Calculated properties

According to DFT-r2SCAN, an O atom (bonded to 4 In; 3.41 Å from the defect) at interstitial H (charge +1; as a hydroxyl; nearest metals In at 2.6 Å, In at 2.6 Å, In at 2.9 Å, Ga at 3.1 Å and In at 3.1 Å) in underdense amorphous InGaZnO<sub>4</sub> of density 5.24 g/cm³ (remark: not checked against measurements; a learned potential made the glass; without the cell's charged background, about 0.2 eV higher per unit of positive charge; with the core hole its sign may differ) has an O 1s binding energy shift in the initial-state approximation, relative to the O mean in the pristine film of 0.58 eV and an initial-state contribution to the O 1s binding energy shift, referenced to the same atom with no defect present of 0.25 eV. At the r2SCAN+rVV10 level, clean beta-phase Si<sub>3</sub>N<sub>4</sub>(0001) substrate after OH adsorption (intact molecule, surface coverage 0.67 nm^-2) (remark: the surface is metastable, as it has a lower form) shows a shortest bond from adsorbate O to surface Si of 1.60 Å, a shortest H-bond distance r(H···N), adsorbate O-H donor of 1.88 Å and a largest-magnitude change in O-H bond length on adsorption (signed) of 0.005 Å. At the DFT-r2SCAN level, a complex of interstitial O and Si-site Sn in low quartz (silicon dioxide) (charge state -2) shows a Bader charge of one O atom 3.7 Å from the defect center of -1.60 e, a Bader charge of one Si atom 4.2 Å from the defect center of 3.21 e and a Bader charge of one O atom 4.6 Å from the defect center of -1.61 e. According to rev-vdW-DF2, the Mo(HI)NI<sub>2</sub> adsorbate on the mixed molybdenum/nitrogen termination of beta-Mo<sub>2</sub>N(001) (remark: some starts fell apart, so it may be short-lived) has a q<sub>Bader</sub>(ads) of -1.26 e, an adsorption-induced work function shift Δφ for a surface area of 1.08 nm² per adsorbate of -0.03 eV and a largest harmonic frequency of the adsorbed species of 1471 1/cm.